Calculated properties

Task: estimate the GGA-PBE result for a γ-aluminium hydride(100) slab (8.1 Å slab) (remark: doubtful: it includes the strain energy of another functional's geometry).
Answer: surface energy per unit area 0.65 J/m^2

Task: estimate the GGA-PBEsol result for an orthorhombic molybdenum digermanide(001) slab (12.8 Å slab).
Answer: surface energy per unit area 2.44 J/m^2

Q: What does PET-OMAD-S (machine-learned potential) give for an orthorhombic Zr2HfCN2(010) slab (Imm2, No. 44) (6.9 Å slab)?
A: The surface energy per unit area is 1.61 J/m^2.

Q: What does vdW-DF-cx give for a (100) slab of orthorhombic cobalt gold silicide (CoAuSi2) (Pmn2_1, No. 31) (7.0 Å slab) (remark: doubtful: it includes the strain energy of another functional's geometry)?
A: The surface energy per unit area is 1.80 J/m^2.

Q: What does PET-OMAD-S (machine-learned potential) give for a face-centered cubic elemental silver(001) slab (10.3 Å slab)?
A: The surface energy per unit area is 1.16 J/m^2.
In the lab, Ag (Fm-3m) shows a mean surface energy of 1.14 J/m² (crystal-vapor).

Q: What does PW91 give for a (010) slab of orthorhombic ruthenium palladium germanide (RuPdGe2) (Pmn2_1, No. 31) (11.6 Å slab) (remark: doubtful: it includes the strain energy of another functional's geometry)?
A: The surface energy per unit area is 1.85 J/m^2.

Task: estimate the GGA-PBEsol result for the (100) surface of LaCu2Si2 (I4/mmm) (8.2 Å film).
Answer: surface energy per unit area 1.65 J/m^2

Task: estimate the LDA result for a tetragonal intermetallic RhAuPb4(100) slab (I422, No. 97) (14.2 Å slab).
Answer: surface energy per unit area 0.74 J/m^2

Q: What does r²SCAN give for the (010) surface of CrAlB3 (Cm) (8.8 Å film) (remark: doubtful: it includes the strain energy of another functional's geometry)?
A: The surface energy per unit area is 2.52 J/m^2.

Task: estimate the GGA-PBE result for a rhombohedral Zn2PI(11-20) slab (R3m, No. 160) (4.0 Å slab) (remark: doubtful: it includes the strain energy of another functional's geometry).
Answer: surface energy per unit area 0.19 J/m^2

Q: What does PW91 give for a (11-20) slab of trigonal beryllium zinc oxide (BeZnO2) (P3m1, No. 156) (5.9 Å slab) (remark: doubtful: it includes the strain energy of another functional's geometry)?
A: The surface energy per unit area is 0.91 J/m^2.

Q: What does MACE-MPA-0 (machine-learned potential) give for an orthorhombic Mo2Ti2CN3(100) slab (Imm2, No. 44) (5.7 Å slab)?
A: The surface energy per unit area is 2.04 J/m^2.